DFT results

When Mg incorporated on the Si sublattice (Mg_Si) in alpha-quartz SiO2 (charge -1, spin 1/2, about C1 symmetry, nucleus: O with 1 Si at 1.65 Å and 1 Mg at 2.01 Å, with the most spin) is calculated with r2SCAN on HSE06 geometries (remark: HSE06, which gave the structure, may spread the hole too far), the ¹⁷O quadrupolar coupling constant CQ is -9.78 MHz and the atomic spin population (Voronoi partitioning) is 0.616 electrons.
We ran r2SCAN on HSE06 geometries on a La–H defect pair (La_Hf–H_i) in monoclinic HfO2 (charge -1, spin 1/2, about C1 symmetry, nucleus: O with 4 Hf at 2.12 to 2.22 Å, 2.15 Å from the atom with the most spin) (remark: this charge is never the stable one) and found that its ¹⁷O quadrupolar coupling constant CQ is -0.96 MHz and its atomic spin population (Voronoi partitioning) is 0.046 electrons.
We ran r2SCAN on HSE06 geometries on N incorporated on the O sublattice (N_O) in θ-Al2O3 (charge +2, spin 1/2, on the O site with 3 Al at a mean 1.83 Å, about C1 symmetry, nucleus: O with 3 Al at 1.76 to 1.87 Å, 2.56 Å from the atom with the most spin) and found that its ¹⁷O quadrupolar coupling constant CQ is 2.80 MHz and its atomic spin population (Voronoi partitioning) is 0.029 electrons.
When La incorporated on the Zr sublattice (La_Zr) in baddeleyite (ZrO2) (charge 0, spin 1/2, about C1 symmetry, nucleus: O with 1 O at 2.10 Å and 4 Zr at 2.21 to 2.47 Å, 2.1 Å from the atom with the most spin) is calculated with r2SCAN on HSE06 geometries (remark: a lower, rearranged state exists), the ¹⁷O quadrupolar coupling constant CQ is -6.65 MHz and the atomic spin population (Voronoi partitioning) is 0.432 electrons.
When a N interstitial (N_i) in wurtzite ZnO (P63mc, hexagonal) (charge +2, spin 1/2, about Cs symmetry, nucleus: O with 4 Zn at 1.93 to 1.98 Å, 4.17 Å from the atom with the most spin, mean of 2 alike) is calculated with HSE06 hybrid DFT (remark: this charge is never the stable one; the sign means little, as η is near 1), the ¹⁷O quadrupolar coupling constant CQ is -0.38 MHz and the η is 0.99.
When the Si vacancy (V_Si) in zircon-type HfSiO4 (charge -3, spin 1/2, about Cs symmetry, nucleus: O with 2 Hf at 2.05 to 2.13 Å and 1 O at 2.22 Å, with the most spin) is calculated with r2SCAN on HSE06 geometries (remark: this charge is never the stable one), the ¹⁷O quadrupolar coupling constant CQ is -13.8 MHz and the atomic spin population (Voronoi partitioning) is 0.832 electrons.
When W on In's site next to a vacancy of In in InGaZnO4 (P2/m) (Ga and Zn ordered in rows, charge +2, spin 1, on the In site with 6 O at a mean 2.19 Å and the In site with 6 O at a mean 2.19 Å, about C2 symmetry, nucleus: O with 2 Ga at 1.87 to 2.20 Å and 2 Zn at 1.97 Å, 2.94 Å from the atom with the most spin, mean of 2 alike) is calculated with r2SCAN on HSE06 geometries (remark: the sign means little, as η is near 1), the ¹⁷O quadrupolar coupling constant CQ is 2.61 MHz.
When interstitial F in bixbyite In2O3 (Ia-3) (charge 0, spin 1/2, about C1 symmetry, nucleus: O with 3 In at 2.11 to 2.27 Å and 1 F at 2.26 Å, with the most spin) is calculated with r2SCAN on HSE06 geometries, the ¹⁷O quadrupolar coupling constant CQ is -12.0 MHz and the atomic spin population (Voronoi partitioning) is 0.793 electrons.